SrGeSe<sub>2</sub> in No. 26
functional: HSE06
calculated band gap: 1.2 eV

WIn<sub>2</sub>Br<sub>6</sub> in No. 225
functional: HSE06
average DOS within approximately ±0.2 eV of the Fermi level: 1.013 states/eV per atom

ZrSe<sub>2</sub> (zirconium diselenide), nanosheet
functional: HSE06
CBM depth below vacuum: 4.9 eV

In<sub>2</sub>HgO<sub>4</sub> in No. 227
functional: HSE06
polycrystalline Poisson's ratio ν (Hill average): 0.357
longitudinal wave speed c<sub>L</sub> in a polycrystal: 5.025 km/s
polycrystalline transverse sound velocity: 2.370 km/s
Debye temperature from elastic wave velocities: 327.4 K